Within HSE06, C$_{\mathrm{O}}$–Ga$_{\mathrm{Si}}$ in quartz (silica) [No. 154] (most stable geometry for each charge state) (remark: the pair may not be bound; depends on the cell's size; energies and stresses disagree on it; not checked against measurements) is found to have a pressure coefficient of ε(-1/-2) − E$_V$ of -172 meV/GPa and a pressure dependence of the (-1/-2) level depth below E$_C$, d(E$_C$ − E$_T$)/dP of 277 meV/GPa.